* VNiGa (space group P6_3/mmc, hexagonal): rMS-RPBEl density of states within about 0.2 eV of the Fermi level 0.992 states/eV per atom
* PtSi4 (space group Ccce, orthorhombic), at 5 GPa: SCAN density of states within about 0.2 eV of the Fermi level 0.093 states/eV per atom
* In3BP4 (space group Amm2), on the lattice of Ga3BP4: GGA-PBEsol density of states within about 0.2 eV of the Fermi level 0.045 states/eV per atom
* NbAu3Ni (space group C2/c, monoclinic): N12 density of states within about 0.2 eV of the Fermi level 0.540 states/eV per atom
* ordered In0.5Ga0.5Se (space group P4/mmm, tetragonal): GGA-PBEsol density of states within about 0.2 eV of the Fermi level 0.395 states/eV per atom, mean Fermi velocity 8.118 10⁵ m/s, shear modulus (Hill average) 20.49 GPa, Young's modulus (Hill average) 55.29 GPa, elastic constant C11 81.87 GPa, elastic constant C12 44.12 GPa
* TiV2Mo (space group Fm-3m, cubic): MS0 density of states within about 0.2 eV of the Fermi level 1.808 states/eV per atom, mean Fermi velocity 3.540 10⁵ m/s
* Ti5TaSb2 (space group P-4m2, tetragonal): v2-sregTM (remark: doubtful: the average over energy may be far from the value at the Fermi level itself, and can even change the other way) density of states within about 0.2 eV of the Fermi level 1.552 states/eV per atom
* Ni2AgIn2 (space group P3m1, trigonal): r2SCAN-L density of states within about 0.2 eV of the Fermi level 0.584 states/eV per atom
* CoNi3Cu2 (space group P3m1), -1.2% uniaxial strain along [11-20]: r²SCAN density of states within about 0.2 eV of the Fermi level 0.838 states/eV per atom, spin polarisation near the Fermi level -63.88 %, largest spin moment on one atom 1.914 μB
* MoRu4Al3 (space group P4/mmm, tetragonal): GGA-PBEsol density of states within about 0.2 eV of the Fermi level 0.423 states/eV per atom, shear modulus (Hill average) 116.4 GPa, Young's modulus (Hill average) 301.5 GPa, elastic constant C11 407.7 GPa, elastic constant C12 163.4 GPa, elastic constant C13 162.8 GPa
* CeTeF (space group P6_3/mmc, hexagonal): LDA density of states within about 0.2 eV of the Fermi level 3.720 states/eV per atom, spin polarisation near the Fermi level 96.31 %, largest spin moment on one atom 0.934 μB
* LuYMg6 (space group P4/mmm, tetragonal): GGA-PBEsol (remark: doubtful) density of states within about 0.2 eV of the Fermi level 0.873 states/eV per atom
* Hf3ZrBi2As2 (space group P3m1): optB88-vdW density of states within about 0.2 eV of the Fermi level 0.286 states/eV per atom
* TaNb2C (space group Cmmm, orthorhombic): GGA-PBEsol density of states within about 0.2 eV of the Fermi level 0.545 states/eV per atom, mean Fermi velocity 3.944 10⁵ m/s
* FeB2 (space group R-3m, rhombohedral): GGA-PBEsol density of states within about 0.2 eV of the Fermi level 0.583 states/eV per atom
* ZrScCu (space group P4/nmm), on the lattice of ZrTiCu: r²SCAN density of states within about 0.2 eV of the Fermi level 1.096 states/eV per atom
* Ga3AsTe3 (space group R3m): GGA-PBEsol density of states within about 0.2 eV of the Fermi level 0.304 states/eV per atom
* CoPt2Ni (space group P4/mmm, tetragonal): r²SCAN density of states within about 0.2 eV of the Fermi level 0.977 states/eV per atom, mean Fermi velocity 3.895 10⁵ m/s, spin polarisation near the Fermi level -66.89 %, largest spin moment on one atom 2.175 μB
* Ti3NiS6 (space group R-3, rhombohedral): r²SCAN density of states within about 0.2 eV of the Fermi level 0.343 states/eV per atom
* PdSi (space group Pm-3m): rev-vdW-DF2 density of states within about 0.2 eV of the Fermi level 0.368 states/eV per atom, mean Fermi velocity 8.806 10⁵ m/s, energy relative to the Pnma structure 274.7 meV/atom
* NbW4 (space group I4/m): GGA-PBEsol density of states within about 0.2 eV of the Fermi level 0.393 states/eV per atom, shear modulus (Hill average) 136.7 GPa, Young's modulus (Hill average) 354.9 GPa, elastic constant C11 480.6 GPa, elastic constant C12 209.5 GPa, elastic constant C13 187.6 GPa
* Nb3CrAl2Si2 (space group P3m1, trigonal): GGA-PBEsol density of states within about 0.2 eV of the Fermi level 0.639 states/eV per atom, shear modulus (Hill average) 56.61 GPa, Young's modulus (Hill average) 149.5 GPa, elastic constant C11 171.8 GPa, elastic constant C12 101.8 GPa, elastic constant C13 132.1 GPa
* Cu3AuSn6 (space group R-3m, rhombohedral), lattice parameters set to Pd3AuSn6 values: r2SCAN+rVV10 density of states within about 0.2 eV of the Fermi level 0.410 states/eV per atom
* MnRh5Co2 (space group I4/mmm): r²SCAN density of states within about 0.2 eV of the Fermi level 1.008 states/eV per atom, spin polarisation near the Fermi level 0.60 %, largest spin moment on one atom 3.920 μB
* Nb2Ti3V4 (space group P-3m1, trigonal), +2% equibiaxial strain in (0001), other strain components zero: r2SCAN+SOC density of states within about 0.2 eV of the Fermi level 1.176 states/eV per atom, energy relative to the unstrained cell 12.02 meV/atom, mean in-plane stress, positive in tension 5.825 GPa
* CoNiGe2 (space group P2_1/m, monoclinic): LDA density of states within about 0.2 eV of the Fermi level 0.537 states/eV per atom
* Cd3Sn2Se2Te3 (space group C2/m, monoclinic), under biaxial strain of -1.5% in the (001) plane: WC density of states within about 0.2 eV of the Fermi level 0.135 states/eV per atom
* V4Pd (space group Fmmm, orthorhombic), at 12 GPa: AM05 density of states within about 0.2 eV of the Fermi level 1.149 states/eV per atom
* Nb2AlC MAX phase (space group P6_3/mmc, hexagonal): optB86b-vdW density of states within about 0.2 eV of the Fermi level 0.399 states/eV per atom
* Nb2Cr3Ru (space group R-3m, rhombohedral): MS0 density of states within about 0.2 eV of the Fermi level 1.311 states/eV per atom
* Cr2Te (space group Cmcm, orthorhombic): GGA-PBEsol (remark: doubtful) density of states within about 0.2 eV of the Fermi level 0.547 states/eV per atom, spin polarisation near the Fermi level 24.01 %, largest spin moment on one atom 1.271 μB
* Co2In3 (space group P-3m1, trigonal): r²SCAN density of states within about 0.2 eV of the Fermi level 0.590 states/eV per atom, spin polarisation near the Fermi level -52.64 %, largest spin moment on one atom 1.187 μB